DFT results

Crystal & Symmetry & System & Method & Result & experiment \\
\hline
Ga2AlAs3 & P3m1 & - & DFT (LDA) & lowest optical phonon at the zone centre (negative if imaginary) 56.03 cm⁻¹ & - \\
wurtzite CdSe & P6_3mc & - & PET-OMAD-S (machine-learned potential) & lowest optical phonon at the zone centre (negative if imaginary) 31.89 cm⁻¹ & - \\
PdCd3 & Pm-3m & - & DFT-PBE & lowest optical phonon at the zone centre (negative if imaginary) 84.59 cm⁻¹ & - \\
AuAlSe2 & P3m1 & - & MACE-MPA-0 (machine-learned potential) & lowest optical phonon at the zone centre (negative if imaginary) 21.35 cm⁻¹ & - \\
chalcopyrite MgSiP2 & I-42d & ε_[001] = +1.6%, uniaxial & DFT-PBEsol & lowest optical phonon at the zone centre (negative if imaginary) 113.7 cm⁻¹ & - \\
B2NP & Cmm2 & at 4.5 GPa & PET-OMAD-S+D3(BJ) (machine-learned potential) & lowest optical phonon at the zone centre (negative if imaginary) -83.06 cm⁻¹ & - \\
orthorhombic PbSnSTe & Pmm2 & - & MACE-MPA-0 (machine-learned potential) & lowest optical phonon at the zone centre (negative if imaginary) -57.25 cm⁻¹ & - \\
TiNi2Au & Fm-3m & - & MACE-MPA-0 (machine-learned potential) & lowest optical phonon at the zone centre (negative if imaginary) 140.8 cm⁻¹ & - \\
monoclinic In2GeSiO7 & Cm & (100)-plane biaxial strain: +1.5% & DFT-PBE & lowest optical phonon at the zone centre (negative if imaginary) 98.03 cm⁻¹ & - \\
tetragonal PbTiO3 & P4mm & (100)-plane biaxial strain: +3.6% & DFT (LDA) & lowest optical phonon at the zone centre (negative if imaginary) -51.36 cm⁻¹; mean electronic relative permittivity 7.146; long-wavelength refractive index (mean over directions) 2.673 & unstrained PbTiO3 (P4mm): electronic permittivity 7 (300 K); unstrained PbTiO3 (tetragonal, P4mm): refractive index 2.75 (at 589 nm) \\
rhombohedral LaScBi2O6 & R3 & - & DFT-PBE & lowest optical phonon at the zone centre (negative if imaginary) 69.49 cm⁻¹; mean electronic relative permittivity 5.816; long-wavelength refractive index (mean over directions) 2.412; birefringence (extraordinary less ordinary index) -0.065 & - \\
tetragonal AlPO4 & I-4 & (001)-plane biaxial strain: -0.75% & DFT (r2SCAN) & lowest optical phonon at the zone centre (negative if imaginary) 131.5 cm⁻¹ & - \\
SnSeTe & - & two-dimensional crystal, in-plane strain: +1.2%, biaxial & MACE-MPA-0 (machine-learned potential) & lowest optical phonon at the zone centre (negative if imaginary) 94.22 cm⁻¹ & - \\
orthorhombic KLaHf2O6 & Pmm2 & - & MACE-MPA-0 (machine-learned potential) & lowest optical phonon at the zone centre (negative if imaginary) 42.72 cm⁻¹ & - \\
monoclinic HfTi3Si3Ge & Pm & - & PET-OMAD-S (machine-learned potential) & lowest optical phonon at the zone centre (negative if imaginary) 123.2 cm⁻¹ & - \\
cubic TiAl2 & Fm-3m & lattice fixed to that of PtAl2 & DFT (LDA) & lowest optical phonon at the zone centre (negative if imaginary) 291.8 cm⁻¹ & - \\
Ta4WZrC6 & P3m1 & - & PET-OMAD-S (machine-learned potential) & lowest optical phonon at the zone centre (negative if imaginary) 62.76 cm⁻¹ & - \\
cubic TiGeO4 & F-43m & at 3 GPa & MACE-MPA-0+D3(BJ) (machine-learned potential) & lowest optical phonon at the zone centre (negative if imaginary) -127.8 cm⁻¹ & - \\
rhombohedral GaS & R-3m & (0001)-plane biaxial strain: -2.4% & DFT (LDA) & lowest optical phonon at the zone centre (negative if imaginary) 72.95 cm⁻¹ & - \\
GaAlPSb & Pmm2 & - & PET-OMAD-S (machine-learned potential) & lowest optical phonon at the zone centre (negative if imaginary) 75.45 cm⁻¹ & - \\
WC-type NbN & P-6m2 & +1% biaxial strain in the (0001) plane & DFT-PBEsol & lowest optical phonon at the zone centre (negative if imaginary) 513.0 cm⁻¹ & - \\
NbTe2 & - & two-dimensional crystal & CHGNet 0.3.0 (machine-learned potential) & lowest optical phonon at the zone centre (negative if imaginary) 71.50 cm⁻¹ & - \\
hcp Sc & P6_3/mmc & (10-10)-plane biaxial strain: +1.5% & DFT-PBEsol & lowest optical phonon at the zone centre (negative if imaginary) 131.3 cm⁻¹ & - \\
cubic BaZrO3 & Pm-3m & at 9 GPa & SevenNet-0 (machine-learned potential) & lowest optical phonon at the zone centre (negative if imaginary) 107.1 cm⁻¹ & - \\
orthorhombic Mg3ZnS3Se & Pmm2 & - & DFT-PBEsol & lowest optical phonon at the zone centre (negative if imaginary) 64.49 cm⁻¹; mean electronic relative permittivity 4.736; long-wavelength refractive index (mean over directions) 2.176 & - \\
SiGe7 & Pmm2 & +0.75% shear strain between [100] and [010] & Tersoff (force field) & lowest optical phonon at the zone centre (negative if imaginary) 109.7 cm⁻¹ & - \\
orthorhombic Al4PAs3 & Amm2 & - & GFN1-xTB (tight binding) & lowest optical phonon at the zone centre (negative if imaginary) 47.90 cm⁻¹ & - \\
Al4AsPTe3 & P-6m2 & - & MACE-MPA-0 (machine-learned potential) & lowest optical phonon at the zone centre (negative if imaginary) -130.9 cm⁻¹ & - \\
2H-Ag & - & (0001)-plane biaxial strain: +0.75% & PET-OMat-S (machine-learned potential) & lowest optical phonon at the zone centre (negative if imaginary) 72.24 cm⁻¹ & - \\
trigonal Ga2AlPAs2 & P3m1 & - & GFN1-xTB (tight binding) & lowest optical phonon at the zone centre (negative if imaginary) 47.20 cm⁻¹ & - \\
orthorhombic YGa4N5 & Immm & - & PET-OMAD-S (machine-learned potential) & lowest optical phonon at the zone centre (negative if imaginary) -249.9 cm⁻¹ & - \\
Ge2Sc2Te5 & P-3m1 & -1.2% biaxial strain in the (0001) plane & rVV10 & lowest optical phonon at the zone centre (negative if imaginary) 16.78 cm⁻¹ & - \\